Computed values

At the DFT-PBEsol level, the (10-10) surface of alpha-Ta2C in P-3m1 (10.7 Å film) shows a mean distance to the nearest neighbour of 2.143 Å, a distance between the film's outermost nuclei of 9.376 Å and a shortest distance between two atoms of 2.089 Å.

According to DFT-PBE, ordered Hf0.5Ti0.5GeSi(110) in F222 (8.7 Å thick film) has a mean distance to the nearest neighbour of 2.590 Å, a distance between the film's outermost nuclei of 7.729 Å and a shortest distance between two atoms of 2.522 Å.

According to DFT-PBEsol, the (010) surface of MgIn2Sb in Cm (4.1 Å film) has a mean distance to the nearest neighbour of 2.898 Å, a distance between the film's outermost nuclei of 3.111 Å and a shortest distance between two atoms of 2.846 Å.

At the DFT-PBE level, AlCu(11-20) in R-3m (7.0 Å thick film) shows a mean distance to the nearest neighbour of 2.557 Å, a distance between the film's outermost nuclei of 5.640 Å and a shortest distance between two atoms of 2.493 Å.